1. ruthenia (RuO2) in P4_2/mnm, +3% (110) biaxial strain: LDA lowest optical phonon at the zone centre (negative if imaginary) 181.1 cm⁻¹